{"compound": "4H-SiC (P63mc) with Mg on 6.25% of the C sites (3.0×10²¹ cm⁻³)", "system": "periodic array of neutral dopants, site beside 4 Si (quasi-cubic), at the undoped r2SCAN lattice, site symmetry 1, no spin-orbit coupling", "method": "LAK on r2SCAN geometries", "remark": "not checked against measurements; the structure may be peculiar to so small a cell; another form is close in energy, and other methods may prefer it", "theoretical centre of gravity of the lowest impurity band in the gap above the valence-band edge [eV]": 1.08, "theoretical bottom of the lowest impurity band in the gap, above the valence band edge [eV]": 0.50, "theoretical top of the lowest impurity band in the band gap, measured from the valence band maximum [eV]": 1.51, "electron filling of the lowest impurity band in the bandgap [%]": 100, "localization on Mg of the lowest impurity band in the gap [%]": 5, "share of the lowest impurity band in the gap residing on Mg's neighboring atoms [%]": 51}
{"compound": "In2O3 (Ia-3) with I on 4.17% of the O sites (1.9×10²¹ cm⁻³)", "system": "periodic array of neutral dopants, at the undoped r2SCAN lattice, no spin-orbit coupling", "method": "TASK on r2SCAN geometries", "remark": "not checked against measurements", "theoretical centre of gravity of the lowest impurity band in the gap above the valence-band edge [eV]": 0.19, "theoretical bottom of the lowest impurity band in the gap, above the valence band edge [eV]": 0.11, "theoretical top of the lowest impurity band in the band gap, measured from the valence band maximum [eV]": 0.28, "electron filling of the lowest impurity band in the bandgap [%]": 100, "localization on I of the lowest impurity band in the gap [%]": 23, "share of the lowest impurity band in the gap residing on I's neighboring atoms [%]": 5}
{"compound": "substitutionally Hf-doped MgZnO₂ (Pmc21, 12.5% of Mg sites, 2.6×10²¹ cm⁻³)", "system": "ordered alloy, periodic array of neutral dopants, at the undoped r2SCAN lattice, site symmetry m, no spin-orbit coupling", "method": "TASK on r2SCAN geometries", "remark": "not checked against measurements; the host is distorted throughout the cell", "theoretical centre of gravity of the lowest impurity band in the gap above the valence-band edge [eV]": 0.12, "theoretical bottom of the lowest impurity band in the gap, above the valence band edge [eV]": 0.05, "theoretical top of the lowest impurity band in the band gap, measured from the valence band maximum [eV]": 0.19, "electron filling of the lowest impurity band in the bandgap [%]": 100, "localization on Hf of the lowest impurity band in the gap [%]": 0.0, "share of the lowest impurity band in the gap residing on Hf's neighboring atoms [%]": 3}